Ba2Mg3H10 [C2/m, monoclinic], T = 600 K by DFT-r2SCAN => lattice thermal conductivity 2.2 W/(m K), isotopically pure lattice thermal conductivity 2.3 W/(m K), lattice thermal conductivity in 100 nm grains 1.9 W/(m K), lattice thermal diffusivity 0.87 mm²/s, isochoric heat capacity 2.55 MJ/(m³ K), heat capacity weighted anharmonic linewidth percent of frequency 7.5
CaMnF6 [R-3, rhombohedral], T = 300 K by r2SCAN+U => lattice thermal conductivity 1.6 W/(m K), isotopically pure lattice thermal conductivity 1.6 W/(m K), lattice thermal conductivity in 100 nm grains 1.4 W/(m K), lattice thermal diffusivity 0.68 mm²/s, isochoric heat capacity 2.42 MJ/(m³ K), heat capacity weighted anharmonic linewidth percent of frequency 5.9